Calculated properties

Formula; Symmetry; System; Functional; Remark; Result
amorphous Ga-Zn-O with Ga:Zn = 2:1; -; "H atom (neighbours Ga at 1.67 Å (which has 4 O), Zn at 1.86 Å (4 O); nearest O at 2.43 and 2.50 Å) at an O vacancy holding one H (charge 0; as H on metal; the missing O was bonded to 2 Ga and 2 Zn; nearest metals Ga at 1.8 Å, Ga at 2.0 Å, Zn at 2.1 Å, Zn at 2.7 Å and Zn at 2.8 Å)"; HSE06 on r²SCAN geometries; "a learned potential made the glass; this form is never the stable one in HSE06"; net s spin on the atom (in its PAW sphere) 0.037 electrons
Al(N(CH3)2)3 adsorbed on Al-terminated RuAl(100) precovered with 1.9 (EtCp) per nm²; -; lateral cell area: 1.61 nm²; RPBE//rev-vdW-DF2; "the layer has a lower arrangement that the search missed; the search may have missed a lower arrangement of the layer; a rough estimate, and no saddle"; energy to press the molecule through the layer, relative to the gas 0.90 eV
an extra Br atom in amorphous TaN; -; in one cell, at the highest saddle of the easiest endless path, with nearby atoms Ta 2.44, Ta 2.52, Ta 2.57, N 2.63, N 2.63, N 2.67, N 2.73, N 2.74, Ta 2.93, Ta 3.04 Å away, without zero-point energy; RPBE on rescaled r²SCAN geometries; "not checked against measurements; for H in metallic glasses such barriers are mostly above the measured ones; a learned potential made the glass"; activation energy of permeation (per atom, from Br2 gas) 5.05 eV
amorphous Ga-Zn-O with Ga:Zn = 5:1; -; "Ga atom (bonded to 4 O; 2.45 Å from the defect) at interstitial H (charge +1; as a hydroxyl; nearest metals Ga at 2.4 Å, Ga at 2.4 Å, Ga at 2.5 Å, Ga at 2.9 Å and Zn at 3.1 Å)"; LAK on r²SCAN geometries; "such values missed their lab check; a learned potential made the glass"; quadrupole coupling C_Q of ⁷¹Ga 14.0 MHz
ring opening of adsorbed cyclo[CCCHCHCH] to CCHCHCHC* on Ir(100); -; -; RPBE//rev-vdW-DF2; -; activation barrier from the adsorbed reactant 0.72 eV
TiI4/purge/SiH3N(CH3)2/purge sequence for thermal TiSi2 ALD on C54-TiSi2(111) with Si termination; -; doses: 10 Pa for 2 s then 100 Pa for 10 s, with 5 s purges; a mean-field microkinetic model on optB88-vdW//rev-vdW-DF2 (worse than guessing on published processes); "this model missed its lab check; some by-products' volatility is assumed; saturation is unsure, as dense layers rebuild the surface; self-limited growth, with solid C favoured"; net Si growth per cycle (400 °C) 0.79 atoms/nm²
wurtzite AlN; P63mc; C on N's site next to Hf on Al's site, charge 0; DFT (r2SCAN); such values missed their lab check; "initial-state N 1s binding-energy shift from the perfect crystal (mean over 3 atoms 2.5 Å from the defect's centre) 0.14 eV; initial-state N 1s binding-energy shift from the perfect crystal (mean over 3 atoms 3.9 Å from the defect's centre, the 3rd highest in value of 3 sorts there) -0.18 eV; initial-state N 1s binding-energy shift from the perfect crystal (one atom 3.9 Å from the defect's centre, the 2nd highest in value of 3 sorts there) 0.18 eV; initial-state N 1s binding-energy shift from the perfect crystal (one atom 3.9 Å from the defect's centre, the highest in value of 3 sorts there) 0.48 eV"
amorphous WO3; -; reaction W-O + HF → W-F + H-O of one molecule with one W-O bond, at one 1.69 Å bond picked as typical, with the attacked W bonded to 6 O, and the leaving O to 1 W; rev-vdW-DF2 on r²SCAN+rVV10 geometries; "not checked against measurements; a learned potential made the glass; its cells are open ones, with large voids; the search is unsure in glasses with a metal"; energy of the molecule beside the bond before it reacts (relative to the free gas and the empty glass) -0.38 eV
alpha-quartz germanium dioxide; No. 152; complex formed by a substitutional aluminum impurity at the germanium site and a substitutional nitrogen impurity at the oxygen site (Al_Ge–N_O), energetically preferred configuration in each charge state; DD-r²SCAN; "depends on the cell's size; not checked against measurements"; "relaxation volume (charge +1, Fermi level at the valence band top) -3.5 Å³; relaxation volume (charge +1, Fermi level at the conduction band bottom) 4.1 Å³"
C diffusion along the Σ13 (431)[-111] symmetric tilt grain boundary in fcc Cu; -; -; RPBE; the same calculation in r2SCAN missed its lab check; "energy of the substitutional C above the most stable state of C there 0.00 eV; energy of the interstitial C above the most stable state of C there 0.01 eV"
amorphous Ga-Zn-O with Ga:Zn = 1:1; -; "O atom (bonded to 2 Ga and 1 Zn; to 2 Ga and 2 Zn without the defect; 3.04 Å from the defect) at an O vacancy (charge +2; the missing O was bonded to 2 Ga and 1 Zn; nearest metals Zn at 2.5 Å, Ga at 2.9 Å, Ga at 2.9 Å, Zn at 2.9 Å and Ga at 3.1 Å)"; HSE06 on r²SCAN geometries; "such values missed their lab check; a learned potential made the glass; includes a lasting rearrangement of the glass"; quadrupole coupling C_Q of ¹⁷O 5.58 MHz
V_O with added N near the a-SiO2/a-InGaZnO4 interface; -; in the amorphous InGaZnO4, 6.3 Å away from interface 2; hybrid DFT (HSE06); "one site in one model; this method missed its lab check"; isotropic N-14 hyperfine coupling of the atom with the most spin (charge state +2) 31.2 MHz
the gas-phase protolysis RhHCl2 + H2 → RhH2Cl + HCl; -; -; ωB97X-D3(BJ); -; "Rh-H distance (new bond in the first product) 1.50 Å; Rh-H Mayer bond order (new bond in the first product) 0.96; Hirshfeld charge on the Rh in the first product 0.34 e; H-Cl distance (new bond in the second product) 1.28 Å; H-Cl Mayer bond order (new bond in the second product) 0.99"
the reactant complex of the gas-phase protolysis Pt(MeCp)(CH3)F2 + HF → Pt(MeCp)F3 + CH4; -; singlet; ωB97X-D3(BJ); -; "H-C distance (bond that the reaction forms) 3.44 Å; H-C Mayer bond order (bond that the reaction forms) 0.00"
HfO2; Pca21; C on O's site next to La on Hf's site, charge 0, spin 1/2, on the O site with 4 Hf at a mean 2.18 Å, about C1 symmetry, nucleus: Hf with 6 O at 1.99 to 2.30 Å and 1 C at 2.17 Å, 2.17 Å from the atom with the most spin; DD-PBE0 on HSE06 geometries; "the electron may be partly the host's own; the isotropic part lacks core polarization"; "isotropic ¹⁷⁷Hf hyperfine coupling a 5.77 MHz; axial ¹⁷⁷Hf hyperfine coupling b (A∥ = a + 2b) 2.44 MHz"
amorphous Ga-Zn-O with Ga:Zn = 1:5; -; "Zn atom (neighbours O at 1.92, 1.94, 1.98 and 2.21 Å; nearest metal Zn at 2.82 Å; 5.4 Å from the defect) at an O vacancy holding one H (charge 0; as H on metal; the missing O was bonded to 4 Zn; nearest metals Zn at 1.9 Å, Zn at 2.0 Å, Zn at 2.1 Å, Zn at 2.4 Å and Zn at 3.6 Å)"; LAK on r²SCAN geometries; "not checked against measurements; a learned potential made the glass; the isotropic part lacks core polarization; this form is never the stable one in HSE06"; "isotropic ⁶⁷Zn hyperfine coupling 11.1 MHz; principal ⁶⁷Zn hyperfine value (smallest in size) 10.3 MHz; principal ⁶⁷Zn hyperfine value (middle in size) 10.5 MHz; principal ⁶⁷Zn hyperfine value (largest in size) 12.4 MHz"